DFT results

a single Ti adatom on bare InP(110) | r2SCAN+rVV10 | closest P separation at the diffusion saddle point (lowest-barrier hop): 2.46 Å | adatom z coordinate at the saddle point of the easiest hop, with the clean surface's topmost atom at z = 0: 0.00 Å | Bader charge at the saddle point of the lowest-barrier hop: 1.16 e | magnitude of the Hirshfeld atomic spin population N↑ − N↓ of the adatom at the easiest hop's saddle point: 1.71 μ_B